{"compound": "gaseous InCl3(PH3)", "system": "name: trichloro(phosphine)indium", "method": "ωB97M-V//ωB97X-D3(BJ)", "indium 5s content of the orbital containing the added electron in the fragmented negative ion [%]": 40, "chlorine 3p content of the orbital containing the added electron in the fragmented negative ion [%]": 32, "indium 5p content of the orbital containing the added electron in the fragmented negative ion [%]": 20, "contribution from outside the free atoms' occupied shells to the added electron's orbital in the fragmented anion [%]": 6, "spatial extent (rms radius) of the excess-electron orbital in the fragmented anion [Å]": 2.1}